Computed values

| Formula | Symmetry | Case | Method | Remark | Result |
|---|---|---|---|---|---|
| a-In–Ga–Zn–O with cation ratio In:Ga:Zn = 5:1:6 | - | O atom (neighbours Zn at 2.03 Å (which has 4 O), In at 2.14 Å (3 O), In at 2.17 Å (5 O), In at 2.21 Å (6 O); 3.26 Å from the defect) at an O vacancy holding one H (charge 0; as H on metal; the missing O was bonded to 2 In and 2 Zn; nearest metals In at 2.0 Å, Zn at 2.0 Å, In at 2.2 Å, Zn at 2.7 Å and Ga at 3.6 Å) | HSE06 on r2SCAN geometries | a learned potential made the glass; this form is never the stable one in HSE06 | s-orbital spin population in the atom's PAW sphere 0.005 electrons; spin-up minus spin-down p occupancy of the atom's PAW sphere 0.043 electrons |
| the gas-phase dissociative ionization e⁻ + CF → C + F⁺ + 2 e⁻ | - | - | ωB97M-V//ωB97X-D3(BJ) | not checked against measurements | Eth (thermochemical, 0 K) 23.17 eV |
| AuCu3-type lanthanum tristannide | - | averaged over orientations, single crystal with fully diffuse surfaces | r2SCAN + a Boltzmann size-effect model | not checked against measurements; its bulk resistivity comes from a calculation that missed its lab check; the lattice has imaginary phonons at 295 K in one or more functionals | resistivity of a 5 nm wide square wire at 295 K 45.5 micro-ohm cm; resistivity of a 10 nm wide square wire at 295 K 35.8 micro-ohm cm; resistivity of a 20 nm wide square wire at 295 K 31.1 micro-ohm cm; resistivity of a 50 nm wide square wire at 295 K 28.4 micro-ohm cm |
| gaseous Si(CF3)Cl2⁺ | - | singlet, cation of: dichloro(trifluoromethyl)silicon | ωB97X-D3(BJ) | - | Si partial atomic charge (Hirshfeld) 0.63 e; Hirshfeld charge of the trifluoromethyl group 0.09 e; Hirshfeld (stockholder) charge of each Cl atom 0.14 e |
| gaseous Ga(NEt2)2 | - | name: bis(diethylamido)gallium | ωB97M-V//ωB97X-D3(BJ) | - | weight of N-centered 2p orbitals in the vertical-ionization hole orbital 30 %; weight of Ga-centered 4s orbitals in the vertical-ionization hole orbital 28 %; weight of Ga-centered 4p orbitals in the vertical-ionization hole orbital 24 %; weight of H-centered 1s orbitals in the vertical-ionization hole orbital 6 %; weight of C-centered 2p orbitals in the vertical-ionization hole orbital 5 %; ionized-orbital character not attributable to occupied free-atom shells (vertical ionization) 4 % |
| anti-aligned SnSe2 bilayer in the AbC AcB registry | - | at -2% biaxial strain, sites lettered from the bottom, anions in capitals | rev-vdW-DF2 | not checked against measurements; sensitive to the choice of valence shells | vertical distance between the nearest atomic planes of adjacent layers 2.964 angstrom |
| tetragonal La3Ga4Cl | I4/mcm, No. 140 | r2SCAN structure | PBEsol | - | ballistic conductance per unit area across the (001) plane 0.257 ×10¹⁵ S/m²; ballistic conductance per unit area across the (100) plane 0.212 ×10¹⁵ S/m²; ballistic conductance per unit area across the (110) plane 0.203 ×10¹⁵ S/m²; ballistic conductance per unit area across the (101) plane 0.248 ×10¹⁵ S/m²; ballistic conductance per unit area across the (111) plane 0.234 ×10¹⁵ S/m² |
| NbSi2 | P6222 | interstitial Si, in an open site, not as a dumbbell, lowest such form found | PBEsol + dilute-defect thermodynamics | not checked against measurements | E_f^eff (300 °C, stoichiometric) 3.40 eV; effective defect formation energy E_f,eff from the local Arrhenius slope of concentration at 300 °C, off-stoichiometric with 0.2 at.% excess Nb 4.53 eV; effective defect formation energy E_f,eff from the local Arrhenius slope of concentration at 300 °C, off-stoichiometric with 0.2 at.% excess Si 2.33 eV |
| gaseous CrO2 | - | name: chromium dioxide | B2GP-PLYP-D3(BJ)//ωB97X-D3(BJ) | this method's mean absolute error is over its lab check's limit; the double hybrid and the other functionals disagree; spin-contaminated | AIE 8.68 eV |
| the reaction SiFI* → SiF* + I* on Si-terminated Mo3Si(110) | - | - | harmonic transition-state theory on rev-vdW-DF2 | this method missed its lab check on barriers | log10 k_fwd (s⁻¹) at 200 °C 10.9; log10 k_fwd (s⁻¹) at 300 °C 11.2; log10 k_fwd (s⁻¹) at 400 °C 11.4; base-10 logarithm of the per-site reverse rate constant in s⁻¹ at 300 °C and unit coverages 10.5 |
| transition state of the gas-phase oxidative addition CoCp(CO) + HI → CoHCpI(CO) | - | triplet path | ωB97X-D3(BJ) | - | magnitude of the imaginary wavenumber 218 1/cm; Hirshfeld fragment charge (first reactant) 0.16 e; net spin population on the first reactant fragment 2.00 |
| clean Ru(0001) surface | - | reaction TiCl4 → TiCl3* + Cl* at a full inhibitor layer of (dimethylamino)trimethylsilane (bound by SiMe3(NMe2) → SiC5H14N* + ½ H2; 1.9 per nm²), less one molecule per cell,, 1.57 nm² cell, gas at 10 Pa | transition-state theory on r2SCAN+rVV10 | not checked against measurements; an unconfirmed saddle; with estimated vibrations | Arrhenius activation energy at 250 °C, relative to the adsorbed state 0.59 eV; lg(A/s⁻¹) for the forward reaction of the adsorbed reactant, T = 250 °C 13.1; common logarithm of the forward reaction rate coefficient (per second, from the adsorbed state) at 250 °C 7.4; log10(k_rev/s⁻¹) at 250 °C 11.1; log10 of the forward rate per site in s⁻¹ at 250 °C, ignoring the reverse reaction 4.2 |